V2P4S13 (space group P-1) was studied in r2SCAN+rVV10, where its net magnetic moment μ equals 0.0 μB/atom.